Calculated properties

ωB97M-V/C-PCM//B3LYP-D4 gives HF2⁻-induced rupture of the Ge–H bond of GeH3-H in aqueous media (3 further explicit waters, etchant at 1 mol/L, direct path with no adduct) (remark: this method missed its lab check; ωB97M-V's barriers for Ge and SiGe are far above those from measured etch rates) a Gibbs free energy of activation ΔG‡ at 25 °C for the greatest climb from the reactants or any previously reached minimum of 132.6 kJ mol⁻¹ and a common logarithm of the transition-state theory (TST) rate per bond per second in 1 molar etchant at 25 °C of -10.4.
r2SCAN-D4/SMD//B3LYP-D4 gives Si–Sn bond oxidation in SiF3-SnH3 (SiGeSn model cluster) by aqueous HO2⁻ (3 further explicit waters, etchant at 1 mol/L, an alternative to the lowest path found, multistep oxidation) (remark: this method missed its lab check; rough, as a constrained structure stands in for a saddle) a Gibbs free energy of activation ΔG‡ at 25 °C for the greatest climb from the reactants or any previously reached minimum of 19.3 kJ mol⁻¹.
r2SCAN-D4/SMD//B3LYP-D4 predicts that Ta-N scission by H3PO4 at an oxidized Ta nitride surface (aqueous, cluster model TaO(OH)2-NHTaO(OH)2) (3 further explicit waters, etchant at 1 mol/L, a path on which the metal first binds the new group) (remark: this method missed its lab check; the metal has fewer neighbors than in many solids, so may react far more easily than its film; the metal may hold too few waters; ωB97M-V's barriers on metals are below measured ones; forms with a further bridge, which can be much lower, were left out) has an activation free energy at 25 °C (largest rise from the reactants or any earlier minimum, on or off the pathway) of 66.0 kJ mol⁻¹ and a common logarithm of the transition-state theory (TST) rate per bond per second in 1 molar etchant at 25 °C of 1.2.
PBE0-D3(BJ)/SMD//B3LYP-D4 predicts that the aqueous oxidation of the Si-Si bond of SiH-Si under the dimer of a nine-atom cage cut from Si(100) and capped with H (a cluster model of silicon) by HO2⁻ (3 further explicit waters, etchant at 1 mol/L, an alternative to the lowest path found, multistep oxidation) (remark: this method missed its lab check) has a Gibbs free energy of activation ΔG‡ at 25 °C for the greatest climb from the reactants or any previously reached minimum of 42.0 kJ mol⁻¹.
PBE0-D3(BJ)/SMD//B3LYP-D4 predicts that the Si–N scission reaction between F⁻ and a water-solvated silicon nitride cluster (Si(NH2)2F-NHSiH3) (6 further explicit waters, etchant at 1 mol/L, associative path) (remark: this method missed its lab check; probably overstates the barrier, as another protonated group would leave first; ωB97M-V's Si-N barriers are far below those from measured etch rates) has a Gibbs free energy of activation ΔG‡ at 25 °C for the greatest climb from the reactants or any previously reached minimum of 62.4 kJ mol⁻¹ and a common logarithm of the transition-state theory (TST) rate per bond per second in 1 molar etchant at 25 °C of 1.9.
ωB97M-V/SMD//B3LYP-D4 gives the aqueous cleavage of the Si-O bond of Si(OSi(OH)3)2(OH)-OSi(OH)3 (a cluster model of SiO2) by water (3 further explicit waters, in pure water, associative path) (remark: this method missed its lab check) a Gibbs free energy of activation ΔG‡ at 25 °C for the greatest climb from the reactants or any previously reached minimum of 79.8 kJ mol⁻¹ and a log10(k_Eyring/s⁻¹) per bond at 25 °C in pure water of -1.2.
DLPNO-CCSD(T)/CBS//B3LYP-D4 plus ωB97M-V/SMD solvation predicts that the aqueous cleavage of the Si-N bond of Si(NH2)F2-NHSiH3 (a cluster model of silicon nitride) by F⁻ (3 further explicit waters, etchant at 1 mol/L, an alternative to the lowest path found, associative path) (remark: this method missed its lab check; ωB97M-V's Si-N barriers are far below those from measured etch rates) has a Gibbs free energy of activation ΔG‡ at 25 °C for the greatest climb from the reactants or any previously reached minimum of 64.9 kJ mol⁻¹.
PBE0-D3(BJ)/SMD//B3LYP-D4 gives aqueous-phase scission of the silicon–oxygen bond in Si(OH)3-OSi(OH)3 (a molecular model for SiO2) by H2SO4 (3 further explicit waters, etchant at 1 mol/L, its parts already together, associative path) (remark: this method missed its lab check) a Gibbs free energy of activation ΔG‡ at 25 °C for the greatest climb from the reactants or any previously reached minimum of 61.6 kJ mol⁻¹ and a log10 of the per-bond transition state theory rate in s⁻¹ at 25 °C with 1 M preformed etchant complex of 2.0.
ωB97M-V/C-PCM//B3LYP-D4 gives the aqueous cleavage of the In-N bond of [In(OH)3-NH2]⁻ (a cluster model of InN in an alkali) by acid hydrolysis with H3O⁺ (3 further explicit waters, etchant at 1 mol/L, hydrolysis) (remark: this method missed its lab check; the metal has fewer neighbors than in many solids, so may react far more easily than its film; the metal may hold too few waters; ωB97M-V's barriers on metals are below measured ones) a Gibbs free energy of activation ΔG‡ at 25 °C for the greatest climb from the reactants or any previously reached minimum of 47.1 kJ mol⁻¹ and a common logarithm of the transition-state theory (TST) rate per bond per second in 1 molar etchant at 25 °C of 4.5.
ωB97M-V/SMD//B3LYP-D4 gives Si–C scission (cluster: SiF3-CH3, model for: low-k OSG, etchant: aq. HF2⁻) (2 further explicit waters, etchant at 1 mol/L, associative path) (remark: this method missed its lab check) a Gibbs free energy of activation ΔG‡ at 25 °C for the greatest climb from the reactants or any previously reached minimum of 115.2 kJ mol⁻¹, a common logarithm of the transition-state theory (TST) rate per bond per second in 1 molar etchant at 25 °C of -7.4 and a log10 of the dilute-limit bimolecular TST rate constant per bond in M⁻¹ s⁻¹ at 25 °C of -7.4.
PBE0-D3(BJ)/SMD//B3LYP-D4 gives the aqueous cleavage of the Si-N bond of Si(NHSiH3)2(OH)-NHSiH3 (a cluster model of silicon nitride) by NH2OH (by its O) (3 further explicit waters, etchant at 1 mol/L, an alternative to the lowest path found, associative path) (remark: this method missed its lab check; ωB97M-V's Si-N barriers are far below those from measured etch rates) a Gibbs free energy of activation ΔG‡ at 25 °C for the greatest climb from the reactants or any previously reached minimum of 61.7 kJ mol⁻¹.
LC-ωPBE-D3(BJ)/SMD//B3LYP-D4 predicts that the aqueous GaF2(H2O)-OGa(OH)2(H2O) + F⁻ reaction (Ga–O cleavage, Ga2O3 cluster model) (3 further explicit waters, etchant at 1 mol/L, a path on which the metal first binds the new group) (remark: this method missed its lab check; the metal has fewer neighbors than in many solids, so may react far more easily than its film; the metal may hold too few waters; ωB97M-V's barriers on metals are below measured ones; forms with a further bridge, which can be much lower, were left out) has a Gibbs free energy of activation ΔG‡ at 25 °C for the greatest climb from the reactants or any previously reached minimum of 28.8 kJ mol⁻¹ and a common logarithm of the transition-state theory (TST) rate per bond per second in 1 molar etchant at 25 °C of 7.8.